Simulation summary

gaseous diethylzinc (ZnEt2), C atom (bonded to 3 H and C; one of 2 alike), gas phase, single molecule
functional: r2SCAN on r2SCAN+rVV10 geometries
ground-state QTAIM charge of C: 0.06 e
net Bader charge of the core-ionized carbon atom, core-hole charge included: -1.09 e

a-In–Ga–Zn–O with cation ratio In:Ga:Zn = 1:1:2, O atom (bonded to 1 In and 3 Zn at 1.88 to 2.38 Å), quenched structure 6, no defects
functional: r2SCAN
remark: such values missed their lab check; a learned potential made the glass
oxygen-17 quadrupolar coupling C_Q: 1.11 MHz
EFG asymmetry parameter η: 0.26

clean rhodium (111) surface, reaction C5H5* → C5H4* + H* (ligand's decomposition on a metal; following CpH → C5H5* + H), surface cell area 0.99 nm²
functional: transition-state theory on r2SCAN+rVV10
remark: r2SCAN+rVV10's magnetism here may be an artefact
decadic logarithm of the kinetic constant for passing over the barrier, k in s⁻¹, at 100 °C: -0.5
decadic logarithm of the kinetic constant for passing over the barrier, k in s⁻¹, at 200 °C: 2.4
decadic logarithm of the kinetic constant for passing over the barrier, k in s⁻¹, at 300 °C: 4.3
decadic logarithm of the kinetic constant for passing over the barrier, k in s⁻¹, at 400 °C: 5.7

scission of the Si-N bond of Si(NHSiH₃)₃-NH₂ (a Si3N4 model cluster) by HF₂⁻ in aqueous solution, associative pathway, 3 additional explicit waters, etchant concentration 1 mol/L
functional: DLPNO-CCSD(T)/CBS//B3LYP-D4 plus ωB97M-V/SMD solvation
remark: this method missed its lab check; the change with temperature is unreliable; ωB97M-V's Si-N barriers are far below those from measured etch rates
log10 of the reaction rate per bond in 1/s from the Eyring equation at 80 °C with 1 M etchant: 4.8

TiCl⁻ + H dissociation channel of electron attachment to an isolated TiHCl molecule
functional: PBE0-D3(BJ)//ωB97X-D3(BJ)
remark: not checked against measurements
minimum energy thermochemically required for the reaction at 0 K: 1.67 eV

a-In–Ga–Zn–O with cation ratio In:Ga:Zn = 5:1:6, O atom (of a hydroxyl; neighbours Zn at 2.09 Å (which has 5 O), In at 2.13 Å (6 O); H at 0.978 Å; 0.98 Å from the defect) at interstitial H (charge -1; as a hydroxyl; nearest metals In at 2.5 Å, In at 2.6 Å, Zn at 2.6 Å, Zn at 2.7 Å and In at 2.9 Å)
functional: LAK on r2SCAN geometries
remark: such values missed their lab check; a learned potential made the glass; it may ionize in a larger cell; metals trap two of the electrons, and in HSE06 such forms are almost never as stable as charge +1; includes a lasting rearrangement of the glass
oxygen-17 quadrupolar coupling C_Q: 5.96 MHz
EFG asymmetry parameter η: 0.71

InGaZnO₄ in the amorphous phase, In atom (bonded to 5 O; to 6 O without the defect; 2.29 Å from the defect) at an O vacancy (charge 0; the missing O was bonded to 3 In and 1 Zn; nearest metals Zn at 1.6 Å, In at 1.6 Å, In at 2.3 Å, In at 2.5 Å and Ga at 3.6 Å)
functional: HSE06 on r2SCAN geometries
remark: such values missed their lab check, which had only other elements; a learned potential made the glass
C_Q (e²qQ/h) of ¹¹⁵In: 220 MHz

the gas-phase dissociative ionization e⁻ + TiCl(OEt) → Ti(OEt) + Cl⁺ + 2 e⁻
functional: CCSD(T)//ωB97X-D3(BJ)
remark: not checked against measurements; a ground state's spin is unsure
minimum energy thermochemically required for the reaction at 0 K: 18.36 eV

SiCl/Mo(110), 1.12 nm² surface supercell
functional: rev-vdW-DF2
work function at an adsorbate density of 8.9 nm⁻²: 5.19 eV
mean atoms-in-molecules (Bader) net charge per adsorbate at 8.9 per square nanometre: -0.15 e
work function at an adsorbate density of 10.7 nm⁻²: 5.02 eV
mean atoms-in-molecules (Bader) net charge per adsorbate at 10.7 per square nanometre: -0.11 e

gaseous As(O)H, name: hydridooxoarsenic
functional: ωB97M-V//ωB97X-D3(BJ)
remark: not checked against measurements
first vertical ionization energy: 10.05 eV
AIE (cation rearranges): 8.04 eV
vertical first electron affinity: 1.17 eV
adiabatic electron affinity: 1.31 eV
VDE (anion): 1.40 eV

wurtzite AlN (space group P63mc), Hf on Al's site, in its lowest form at each charge
functional: HSE06
remark: not checked against measurements
(+1/0) charge transition level above the VBM at -1.5% hydrostatic volume change: 4.958 eV
(+1/0) charge transition level above the VBM at +1.5% hydrostatic volume change: 4.894 eV
(+1/0) charge transition level above the VBM at -2% biaxial strain in the (001) plane: 5.087 eV
(+1/0) charge transition level above the VBM at +2% biaxial strain in the (001) plane: 4.739 eV
ε(+1/0) − E_VBM for the lowest-energy orientation under [100] uniaxial stress at -1% strain: 4.953 eV
ε(+1/0) − E_VBM for the lowest-energy orientation under [100] uniaxial stress at +1% strain: 4.888 eV

the gas-phase reaction GeHF3 → GeHF2 + F
functional: PBE0-D3(BJ)
R(Ge-F_LG) in the reactant, LG = leaving group: 1.702 Å
total Wiberg-Mayer bond order to the leaving ligand: 0.70
relaxed force constant of the bond that breaks: 498 N/m
Q_Bader(L), L = leaving ligand, reactant geometry: -0.70 e
unrelaxed electronic dissociation energy: 534 kJ/mol

gas-phase dissociative ionization e⁻ + CoCl2(PMe3) → CoCl2 + PMe3⁺ + 2 e⁻
functional: PBE0-D3(BJ)//ωB97X-D3(BJ)
remark: not checked against measurements
minimum energy thermochemically required for the reaction at 0 K: 9.02 eV

(101̄0) face of beta-Si₃N₄ bearing 4.5 NH₂ and 4.5 NH species per square nanometre, O atom (bonded to N and Si of the surface; accepting 2 H bonds from N) of reacted atomic O (turned into H2NO (with NH2 from the slab, on Si)), θ = 0.76 nm⁻²
functional: r2SCAN on r2SCAN+rVV10 geometries
remark: other products may be lower
ground-state QTAIM charge of O: -1.03 e
net Bader charge of the core-ionized oxygen atom, core-hole charge included: -0.59 e
adsorbate Bader electron gain in the core-hole state (overstates charge transfer): 0.55

the gas-phase dissociative electron attachment e⁻ + InMe3(SMe2) → InMe2(SMe2)⁻ (as loosely held pieces) + CH3
functional: B2GP-PLYP-D3(BJ)//ωB97X-D3(BJ)
remark: not checked against measurements
minimum energy thermochemically required for the reaction at 0 K: 1.75 eV

Ir (space group Fm3̄m, no. 225), random substitution of iridium by aluminum, 12.0 defects per 100 lattice sites
functional: PBEsol
RMS atomic displacement from lattice sites: 0.04 Å
largest principal strain against the perfect crystal at equal volume (in any cell, uncertain by up to 2 points): 0.2 %

gaseous BH2(NHtBu), name: (tert-butylamino)borane
functional: ωB97M-V//ωB97X-D3(BJ)
first vertical ionization energy: 9.87 eV

diamond cubic Si (space group Fd-3m), Ge on Si's site next to a vacancy of Si, charge -1, spin 3/2, about C3v symmetry, nucleus: Si with 3 Si at 2.36 to 2.37 Å, with the most spin, mean of 3 alike
functional: HSE06
remark: the ground state is unsure; the isotropic part lacks core polarization
smallest-magnitude principal value of the ²⁹Si hyperfine tensor: -139 MHz
²⁹Si principal hyperfine coupling constant (intermediate in magnitude): -139 MHz
largest-magnitude principal value of the ²⁹Si hyperfine tensor: -184 MHz

bare TiN(100), reaction C4H12NSi* + H2O → C4H13NOSi + H* at a full inhibitor layer of bis(dimethylamino)dimethylsilane (bound by SiMe2(NMe2)2 → SiC4H12N* + C2H6N*; 1.1 per nm²), 1.78 nm² cell
functional: r2SCAN+rVV10
remark: this method missed its lab check on layers' densities and losses; from a constrained structure, not a true saddle; its electronic state is in doubt
ΔE_TS (vs. separated reactants): 1.77 eV

AlMe adsorbed on bare Cu(111), molecular adsorbate, areal density 1.14 nm⁻²
functional: RPBE
remark: the same calculation in r2SCAN+rVV10 missed its lab check
E_ads (negative for stable adsorption): -2.40 eV

reaction AlH(CH₃)I* → AlHI* + CH₃* on Al-terminated γ-TiAl(110)
functional: optB88-vdW//rev-vdW-DF2
remark: this method puts whole depositions too far uphill
reaction energy E_rxn, non-interacting separate adsorbates: 0.35 eV

P42/nmc ZrO₂ containing 6.25 cation% Ga, 6.25 cation% Sc and compensating vacancies on 3.12% of O sites, unstressed, disorder represented by a single Zr₂₈Ga₂Sc₂O₆₂ quasirandom cell
functional: HSE06
remark: not checked against measurements
theoretical VBM–CBM gap (counting any defect levels): 5.50 eV

Mg at the Cu(111)/TiN(111) coincidence interface with N-terminated TiN, one impurity atom per 0.66 nm², near-coincidence match of 4:3 surface cells, in-plane rotation 30°, misfit accommodated by straining TiN -2.4% and -2.4%
functional: PBEsol
remark: not checked against measurements; an idealized interface, with no sites tried inside the TiN; the two sides sheared, so it depends on the coverage
E_seg at the most favorable segregation site, relative to a substitutional site in bulk Cu (negative if bound): -1.02 eV

SnF₃(C₂H₄) + F channel of gas-phase SnF₄(C₂H₄) dissociation
functional: r2SCAN-D4//ωB97X-D3(BJ)
remark: not checked against measurements
ΔE_diss(0 K): 4.42 eV